Within PBE, WHf₃Se₂Te₆ in P3m1 is found to have an electronic DOS in a window of about ±0.4 eV centered on the Fermi energy of 0.414 states/eV per atom. Within vdW-DF-C09, HfVS₄ in P6̄m2 (ferromagnetic (0001) sheets with alternating magnetization) is found to have an electronic DOS in a window of about ±0.4 eV centered on the Fermi energy of 0.405 states/eV per atom and a maximum atom-resolved spin moment of 0.645 μ_B. BiGaSe₂Te in P3m1 was studied in LDA, where its electronic DOS in a window of about ±0.4 eV centered on the Fermi energy equals 0.243 states/eV per atom. Au₄In₇Sb in R3m was studied in rSCAN, where its electronic DOS in a window of about ±0.4 eV centered on the Fermi energy equals 0.339 states/eV per atom. Within PBE, ZrTaNbN₃ in Amm2 (uniaxially strained by -0.75% along [100]) is found to have an electronic DOS in a window of about ±0.4 eV centered on the Fermi energy of 0.322 states/eV per atom. HfNbTi₂O₈ in Cmm2 ([100]–[001] shear strain: +3%) was studied in r2SCAN+D3(BJ)-ATM (remark: doubtful), where its electronic DOS in a window of about ±0.4 eV centered on the Fermi energy equals 0.295 states/eV per atom and its electron spin polarization in an energy window around EF equals 70.37 %. Within LDA, NbW₂MoSe₈ in P6̄m2 is found to have an electronic DOS in a window of about ±0.4 eV centered on the Fermi energy of 0.216 states/eV per atom. LiCu₃In₂ in P3̄m1 was studied in PBEsol, where its electronic DOS in a window of about ±0.4 eV centered on the Fermi energy equals 0.376 states/eV per atom. Ir5Sn7 in I4mm was studied in PBEsol (remark: doubtful), where its electronic DOS in a window of about ±0.4 eV centered on the Fermi energy equals 0.373 states/eV per atom. Pt₃Pd₄NiSi₈ in Pm (uniaxially strained by +3% along [100]) was studied in WC, where its electronic DOS in a window of about ±0.4 eV centered on the Fermi energy equals 0.257 states/eV per atom. MoTa₂VO₈ in Cm ((001) in-plane biaxial strain of -0.5%) was studied in PBE, where its electronic DOS in a window of about ±0.4 eV centered on the Fermi energy equals 0.295 states/eV per atom, its electron spin polarization in an energy window around EF equals 3.49 %, its maximum atom-resolved spin moment equals 1.530 μ_B, its strain-induced change in total energy equals 0.383 meV/atom and its average in-plane stress (σxx + σyy)/2 (tensile > 0) equals -1.232 GPa. VFe₆Co₅ in Cmmm ([100]–[010] shear strain: +6.75%) was studied in optB88-vdW (remark: doubtful), where its electronic DOS in a window of about ±0.4 eV centered on the Fermi energy equals 0.910 states/eV per atom, its electron spin polarization in an energy window around EF equals -49.37 % and its maximum atom-resolved spin moment equals 2.709 μ_B. Within PBEsol, ordered W₀.₆Mo₀.₄Si₂ in C2/m (uniaxially strained by -0.5% along [001]) is found to have an electronic DOS in a window of about ±0.4 eV centered on the Fermi energy of 0.123 states/eV per atom, a strain-induced change in total energy of 0.468 meV/atom and a σ (uniaxial, tension positive) of -2.127 GPa. Within PBE, RuCo₂NiSi₈ in Cmmm (7.5 GPa) is found to have an electronic DOS in a window of about ±0.4 eV centered on the Fermi energy of 0.310 states/eV per atom. PdNi7Ge7Si in Pm (+1.6% biaxial strain in the (001) plane, other dimensions held) was studied in PBEsol, where its electronic DOS in a window of about ±0.4 eV centered on the Fermi energy equals 0.361 states/eV per atom. Within LDA, InMn2AlSn2 in P4mm (spins ferromagnetic) is found to have an electronic DOS in a window of about ±0.4 eV centered on the Fermi energy of 0.580 states/eV per atom, an electron spin polarization in an energy window around EF of -16.69 % and a maximum atom-resolved spin moment of 2.910 μ_B.